DFT results

appearance of Cl⁺ from gaseous CrOCl$_{3}$ under electron impact (co-products: CrOCl$_{2}$ + 2 e⁻) | ωB97M-V//ωB97X-D3(BJ) (remark: not checked against measurements) | thermodynamic threshold energy at 0 K 14.97 eV
amorphous InGaZnO_x (In/Ga/Zn molar ratio 3/2/1), O atom (bonded to 2 In and 1 Ga; 3.19 Å from the defect) at interstitial H (charge -1; as a hydroxyl; nearest metals Zn at 2.3 Å, In at 2.5 Å, Ga at 2.6 Å, In at 2.8 Å and In at 3.4 Å) | DFT-r2SCAN (remark: such values missed their lab check; a learned potential made the glass; it may ionize in a larger cell; metals trap two of the electrons, and in HSE06 such forms are almost never as stable as charge +1) | ¹⁷O quadrupolar coupling constant C_Q 5.59 MHz | EFG asymmetry parameter η 0.45
the reaction (Cp)* → CHCHCHCHCH* on Si-terminated NbSi2(10-12) | r2SCAN+rVV10//rev-vdW-DF2 (remark: the same calculation in rev-vdW-DF2 missed its lab check) | energy barrier for the surface reaction from the adsorbed initial state 1.27 eV
Zr (space group P63/mmc), neutral Zr vacancy | optB86b-vdW on r2SCAN geometries (remark: not checked against measurements) | formation energy 2.17 eV
gaseous GaMe(OH), name: hydroxo(methyl)gallium | ωB97M-V//ωB97X-D3(BJ) | cation relaxation energy (E$_{relaxed}$ − E$_{neutral}$ geometry) -1.07 eV | energy of the optimised anion relative to the vertically formed anion -0.33 eV
iridium (space group Fm$\bar{3}$m), interstitial helium (He$_\text{i}$), another low site, He next to 3 Ir, 1.62 Å from the nearest ideal Ir site | PBEsol on rescaled r2SCAN geometries (remark: not checked against measurements) | ZPE-uncorrected site energy measured from the r2SCAN-preferred helium site (4-fold coordinated by iridium) 0.02 eV
molybdenum disilicide (space group I4/mmm), P substituting for Mo in an off-center position | PBEsol + defect scattering theory (remark: not checked against measurements; only the initial slope, as a whole at.% may add far less) | orientationally averaged specific residual resistivity (dilute limit) 153 μΩ cm per at.%
asymmetric 52.2° grain boundary (5 -11 3)/(-5 -9 7) (Σ31) in bcc Mo | DFT-r2SCAN | largest interstitial site radius, center to nearest nucleus 2.22 Å
the gas-phase reaction CH2CHI → C2H2 + HI | rev-vdW-DF2//PBE0-D3(BJ) (remark: the same calculation in ωB97M-V missed its lab check on main-group barriers) | ΔH‡_298 (single step) 236.2 kJ/mol
bare α-Al2O3(0001), surface Al atom (bonded to 3 O, and to C of the adsorbate; 0.4 Å above the adsorbate-free surface's top heavy atom; one of 2 alike) beside intact adsorbed AlMe2(OiPr), coverage 0.73 per nm² | HSE06 ΔSCF on r2SCAN+rVV10 geometries (remark: its lab check passed, but had no case like this; its calibration, in a metal, may not carry over; at best metastable, as a reacted form is lower) | Al 2p3/2 XPS binding energy referred to the vacuum level of the surface before adsorption and calibrated to a single measured peak 78.80 eV
amorphous In-Ga-Zn oxide (In:Ga:Zn = 4:2:3), In atom (bonded to 5 O and 1 H; to 5 O without the defect; 1.87 Å from the defect) at an O vacancy holding one H (charge -1; as H on metal; the missing O was bonded to 2 In and 1 Ga; nearest metals In at 1.9 Å, In at 2.1 Å, Ga at 2.9 Å, In at 3.1 Å and Ga at 3.2 Å) | LAK on r2SCAN geometries (remark: such values missed their lab check, which had only other elements; a learned potential made the glass; it may ionize in a larger cell; metals trap two of the electrons, and in HSE06 such forms are almost never as stable as charge +1; includes a lasting rearrangement of the glass) | QCC C_Q for In-115 68 MHz
RuCp adsorbed on Ru(0001) precovered with 3.9 N per nm², 1.02 nm² cell | rev-vdW-DF2 (remark: this method missed its lab check on clean surfaces; the search may have missed a lower arrangement of the layer) | formation energy, ΔE$_{form}$, using solid Ru, CH$_{4}$ gas and H$_{2}$ gas as references 4.93 eV | adsorption energy difference from the bare surface (positive if weaker) -0.02 eV
Ni$_{2}$SrGe (space group P6$_{3}$/mmc) | r2SCAN + SOC + Boltzmann transport (remark: the same calculation in r2SCAN missed its lab check) | electrical resistivity due to phonon scattering at 673 K, current along a 19.7 micro-ohm cm | ρ$_{c}$(673 K), phonon-limited 292 micro-ohm cm | orientationally averaged phonon-limited resistivity at 673 K 28.6 micro-ohm cm
bare ($\bar{1}$11) surface of monoclinic HfO$_{2}$, surface O atom (bonded to 3 Hf, and to Mo of the adsorbate; 1.2 Å below the adsorbate-free surface's top heavy atom) beside the adsorbed product of the step MoO2Cl2 → MoO2Cl* + Cl*, coverage 0.76 per nm² | r2SCAN+rVV10 (remark: the product may have lower forms) | shortest O–Hf bond 2.11 Å | d$_{max}$(O–Hf) 2.23 Å | surface–adsorbate O–Mo bond length 2.24 Å
magnesia (space group Fm$\bar{3}$m), carbon at the oxygen position (CO), charge +4, atom: Mg with 5 O at 1.94 to 2.17 Å and 1 C at 2.14 Å, 2.1 Å from the defect | HSE06 ΔSCF on r2SCAN geometries (remark: such values missed their lab check, which had only other elements; the frozen core may make Mg's shifts 10 to 20% too large) | Mg 2p binding energy shift with respect to the pristine bulk 1.84 eV
α-cristobalite SiO2(101) with 4.9 single silanols per nm², gain peak (mostly the antisymmetric C-H stretch of CH3 bonded to N; the higher in wavenumber of 2 such) in the infrared difference spectrum (after less before, reacting groups only, field normal to the surface, 20 cm-1 line width) of the step O-H* + SiMe2(NMe2)2 → O-SiMe(NMe2)2* + CH4, 1.6 nm² cell | r2SCAN+rVV10 (remark: not checked against measurements; the product may have lower forms) | ΔI$_{IR}$ gained per cell (equal-height single line) 11 km/mol
neutral Sc atom interacting with a neutral Ba atom in vacuum, lowest electronic state found | scalar-relativistic r2SCAN | energy of the highest occupied orbital at an internuclear distance of 0.25 Å -5.10 eV | energy of the highest occupied orbital at an internuclear distance of 0.3 Å -5.23 eV | energy of the highest occupied orbital at an internuclear distance of 0.35 Å -4.55 eV | energy of the highest occupied orbital at an internuclear distance of 0.4 Å -5.22 eV | energy of the highest occupied orbital at an internuclear distance of 0.45 Å -3.18 eV | energy of the highest occupied orbital at an internuclear distance of 0.5 Å -3.59 eV
Ga in place of one Co atom 0.7 Å below the Si-terminated CoSi2(111) surface, Ga relaxes off the site | rev-vdW-DF2 | signed vertical distance of Ga above the clean slab's top atoms 0.41 Å | off-center displacement of Ga 1.10 Å | nearest-neighbor Ga–Si distance 2.42 Å | Bader effective charge of Ga 0.05 e | maximum host-atom displacement Δr$_{max}$ 0.26 Å
gaseous SiBr2I2, 10 Pa in 100 Pa of N2 | unimolecular rate theory on ωB97M(2)//PBE0-D3(BJ) (remark: the same calculation in ωB97M-V missed its lab check on main-group rates) | decadic logarithm of the maximum total rate coefficient for single-step unimolecular decomposition in s⁻¹ at 100 °C -23.2 | decadic logarithm of the maximum total rate coefficient for single-step unimolecular decomposition in s⁻¹ at 200 °C -15.3 | decadic logarithm of the maximum total rate coefficient for single-step unimolecular decomposition in s⁻¹ at 300 °C -10.3 | decadic logarithm of the maximum total rate coefficient for single-step unimolecular decomposition in s⁻¹ at 400 °C -6.9 | T(k$_{tot}$,upper = 0.01 s⁻¹) for one-step unimolecular decomposition 640 °C
shorted thin-film capacitor of wurtzite-structured GaN(0001) with Nb-terminated NbN(111) as top and bottom electrodes, 8 cation planes thick, rock-salt NbN strained to fit the film, single domain | LDA on r2SCAN+rVV10 geometries (remark: not checked against measurements; an interface reacted; a band edge is near the Fermi level in r2SCAN+rVV10, so carriers may spill into the film) | out-of-plane E-field in the film (negative if depolarizing) -3.1 MV/cm
bare Al(111) slab, Si atom (in C3H9Si; bonded to 3 C, and to Al of the surface) of the adsorbed product of the step SiMe3(NMe2) → SiMe3* + NMe2*, coverage 0.91 per nm² | PBEsol ΔSCF on r2SCAN+rVV10 geometries (remark: not checked against measurements; the product may have lower forms) | core-level Si 2p3/2 binding-energy shift (relative to Si bonded to N and 3 C in gaseous SiMe3(NMe2), after adding the adsorbate-free surface's work function) -2.33 eV
T-phase (P42/nmc) ZrO$_{2}$ (112) film with 8 layers of metal ions and vacuum on both sides, indexed on a 3.6 × 3.6 × 5.2 Å cell, with 1 H2O taken up on each face per 37 Å² cell | r2SCAN+rVV10 (remark: not checked against measurements; it may have no barrier to the lower form; only metastable) | surface stress f along the 5.08 Å cell axis (f > 0 for tension) -1.57 N/m | surface stress f$_{⊥}$ (perpendicular to the 5.08 Å cell edge, positive for tension) 2.60 N/m | absolute off-diagonal component of the surface stress tensor, with one axis along the 5.08 Å cell edge 0.05 N/m
gaseous SnMe3(OH), name: hydroxotrimethyltin | binary-encounter-Bethe (BEB) theory on Hartree-Fock orbitals with an ωB97M-V threshold (remark: not checked against measurements) | maximum total electron ionization cross section σ$_{max}$ 14.2 Å² | electron impact energy at maximum σ$_{ion}$ 74 eV
S-doped wurtzite Zn$_{0.67}$Mg$_{0.33}$O (2.08% anion substitution), stress-free, one quasi-random Zn32Mg16O47S cell, single domain | DFT-HSE06 (remark: the same calculation in r2SCAN+rVV10 missed its lab check) | d33 12.5 pm/V | d31 -5.7 pm/V | d15 -9.0 pm/V | thin-film piezoelectric coefficient d33,f along c, substrate-clamped 6.79 pm/V
CH$_{3}$CN adsorbed on NiAl(110) exposing both Al and Ni atoms | detailed balance with unit sticking on rev-vdW-DF2 (remark: this method missed its lab check on binding energies) | log10 k$_{des}$ (s⁻¹) at 200 °C 5.4 | log10 k$_{des}$ (s⁻¹) at 300 °C 7.4 | log10 k$_{des}$ (s⁻¹) at 400 °C 8.7
c-silicon, gold–aluminum complex (AuSi–AlSi), charge -1, spin 1/2, about Cs symmetry, nucleus: Si with 4 Si at 2.32 to 2.36 Å, 4.7 Å from the atom with the most spin, mean of 2 alike | DFT-HSE06 (remark: the isotropic part lacks core polarization) | Fermi-contact hyperfine coupling a for silicon-29 -12.4 MHz | axial component b of the ²⁹Si hyperfine tensor (A∥ = a + 2b) -2.57 MHz
amorphous In-Ga-Zn oxide (In:Ga:Zn = 1:3:2), O atom (bonded to 3 In and 1 Zn at 2.02 to 2.23 Å), defect-free, quenched sample 2 | r2SCAN with semicore states (remark: such values missed their lab check; a learned potential made the glass) | ¹⁷O quadrupolar coupling constant C_Q -2.16 MHz
Si–C cleavage reaction Si(OH)$_{3}$–CH$_{3}$ + F⁻ + NH$_{4}$⁺ in water (cluster model of low-k OSG), 3 further explicit waters, etchant at 1 mol/L, its parts already together, an alternative to the lowest path found, dissociative path | ωB97M-V/SMD//B3LYP-D4 (remark: this method missed its lab check; rough, as a constrained structure stands in for a saddle) | Δ‡G at 25 °C (greatest increase from the reactants or any preceding local minimum) 196.9 kJ/mol
one added water molecule (whole or as two hydroxyls) in amorphous Ga2O3, at a site beside a void where it rests at charge 0 as two hydroxyls, with O bonded to Ga at 1.92 Å, Ga at 1.94 Å, and O bonded to Ga at 1.88 Å, Ga at 1.95 Å | DD-PBE0 (remark: a learned potential made the glass; not checked against measurements, and a related check on crystals missed; one site in one model) | relative energy of the two-OH form (intact molecule taken as zero) -0.74 eV
Si$_{3}$N$_{4}$(0001) (β phase, NH$_{2}$: 6.0 nm⁻², NH: 6.0 nm⁻²), surface N atom (bonded to H and Si, and to Ge of the adsorbate; accepting an H bond from N; 0.1 Å below the adsorbate-free surface's top heavy atom) beside intact adsorbed GeCl4, coverage 0.67 per nm² | r2SCAN+rVV10 (remark: a bond of the surface opens) | N–H bond length 1.02 Å | N–Si bond length 1.74 Å | surface–adsorbate N–Ge bond length 1.85 Å | d(H···A) of the H-bond accepted from N 1.77 Å
gaseous Ir(thd), name: (2,2,6,6-tetramethyl-3,5-heptanedionato)iridium | r2SCAN-D4//ωB97X-D3(BJ) (remark: not checked against measurements) | IP_vert 6.68 eV | adiabatic ionisation energy 6.66 eV | vertical electron affinity 0.61 eV
N-doped monoclinic ZrO$_{2}$ (P21/c) with N on 3.12% of anion sites and charge-compensating vacancies on 1.56% of O sites, clamped to the polar phase's (111) plane at 0% biaxial strain, in its own lowest orientation, Zr32O61N2 cell | r2SCAN+rVV10 (remark: the monoclinic phase is strongly distorted) | density (ρ) 5.722 g/cc | effective infrared-active mode frequency 287 cm-1